Computed values

La on Si's site near the interface of SiO2 on the polar faces of 4H-SiC, 0.9 Å into the 4H-SiC from interface 2, the C face, (000-1), of 4H-SiC against SiO2, at a site bonded to 4 C / TASK (remark: one site in one model; one charge is only metastable; includes a wider rearrangement of the stack; not converged with the cell's size; its depth differs with its charge) / -2/-3 trap level above the valence band edge of 4H-SiC: -0.33 eV